Relaxed structures from a DFT study of the reaction TiCpCl3* → TiCpCl2* + Cl* on Al-terminated γ-TiAl(110) precovered with 5.8 C2H5 per nm²

They can include metastable forms and reference structures, such as a clean host or a free molecule. Learned potentials proposed many of the starting structures, and made any amorphous part.

A slab (Al48C16H40Ti36), relaxed in rev-vdW-DF2 with the first 48 atoms held:
140
Lattice="12.1905 0 0 -4.0635 11.2331 0 0 0 30" pbc="T T F"
Al 0 1.404 6
Al 4.064 1.404 6
Al 8.127 1.404 6
Al 0 4.212 6
Al 4.064 4.212 6
Al 8.127 4.212 6
Al 0 7.021 6
Al 4.064 7.021 6
Al 8.127 7.021 6
Al 0 9.829 6
Al 4.064 9.829 6
Al 8.127 9.829 6
Ti 2.032 0 7.404
Ti 6.095 0 7.404
Ti 10.159 0 7.404
Ti 2.032 2.808 7.404
Ti 6.095 2.808 7.404
Ti 10.159 2.808 7.404
Ti -2.032 5.617 7.404
Ti 2.032 5.617 7.404
Ti 6.095 5.617 7.404
Ti -2.032 8.425 7.404
Ti 2.032 8.425 7.404
Ti 6.095 8.425 7.404
Al 0 1.404 8.808
Al 4.064 1.404 8.808
Al 8.127 1.404 8.808
Al 0 4.212 8.808
Al 4.064 4.212 8.808
Al 8.127 4.212 8.808
Al 0 7.021 8.808
Al 4.064 7.021 8.808
Al 8.127 7.021 8.808
Al 0 9.829 8.808
Al 4.064 9.829 8.808
Al 8.127 9.829 8.808
Ti 2.032 0 10.212
Ti 6.095 0 10.212
Ti 10.159 0 10.212
Ti 2.032 2.808 10.212
Ti 6.095 2.808 10.212
Ti 10.159 2.808 10.212
Ti -2.032 5.617 10.212
Ti 2.032 5.617 10.212
Ti 6.095 5.617 10.212
Ti -2.032 8.425 10.212
Ti 2.032 8.425 10.212
Ti 6.095 8.425 10.212
Al -0.003 1.39 11.65
Al 4.035 1.357 11.591
Al 8.135 1.481 11.599
Al 0.015 4.212 11.59
Al 4.038 4.19 11.601
Al 4.067 7.015 11.575
Al 0.024 7.067 11.604
Al 8.106 9.802 11.64
Al 4.085 9.874 11.599
Al 8.134 4.246 11.716
Al 8.127 7.011 11.73
Al -0.018 9.81 11.694
Ti 6.143 0.059 12.966
Ti 10.11 0.144 13.028
Ti 2.019 2.706 12.989
Ti 5.985 2.817 12.975
Ti 2.096 5.596 12.952
Ti -1.874 5.677 13.014
Ti 5.994 8.422 12.987
Ti 2.142 8.47 12.974
Ti 10.23 2.899 13.124
Ti 5.984 5.6 13.098
Ti -2.066 11.128 13.108
Ti -2.108 8.406 13.271
Al 4.083 1.33 14.255
Al 8.049 1.527 14.262
Al 0.189 4.276 14.302
Al 4.011 7.025 14.31
Al 0.34 7.066 14.25
Al 7.753 9.822 14.326
Al -0.028 1.417 14.622
Al 4.002 9.897 14.63
Al 3.965 4.169 14.658
H 9.565 5.246 14.87
C 10.355 4.449 15.041
Al 0.896 9.866 14.954
H 9.757 3.475 15.075
H -2.041 7.476 15.061
Al 6.851 4.139 15.168
Al 6.85 7.086 15.17
C -2.515 9.708 15.227
H -1.674 10.456 15.222
C -2.119 8.359 15.802
H -3.174 10.189 15.984
H -1.145 8.361 16.313
H 2.693 3.083 16.545
C -1.396 4.688 16.513
H -2.884 8.002 16.499
C 3.523 3.809 16.61
C 4.2 9.867 16.637
C 0.195 1.446 16.651
H -1.074 5.73 16.656
H -0.558 4.043 16.823
H 5.26 10.112 16.811
H 0.968 0.716 16.949
H 0.656 2.42 16.895
H 4.462 7.722 16.942
H 2.307 5.591 16.997
C 0.644 10.025 16.951
H 3.583 0.681 17.097
H 6.194 1.716 17.125
H 7.963 1.687 17.055
H 4.355 3.262 17.086
C 7.119 3.707 17.112
H 2.792 8.259 17.138
H 3.63 10.702 17.077
H 10.301 1.907 17.167
H 9.969 4.485 17.214
C 7.217 7.101 17.164
H 1.65 10.408 17.205
H 8.118 6.478 17.32
C 3.837 8.552 17.321
H 10.726 0.21 17.352
H 0.607 9.018 17.407
C 11.115 1.232 17.476
C 7.102 2.224 17.491
H 8.039 4.183 17.49
C 3.104 4.996 17.478
H 6.296 4.236 17.627
H 6.397 6.478 17.567
H 8.067 9.095 17.642
H -1.4 10.49 17.613
C -0.395 10.938 17.608
H 3.946 5.681 17.662
C 7.315 8.378 18.012
H 6.361 8.917 18.04
H 3.983 8.574 18.416
H 2.725 4.678 18.466
H 11.28 1.389 18.557
H 7.154 2.068 18.583
H -0.139 11.153 18.66
H 7.59 8.149 19.055
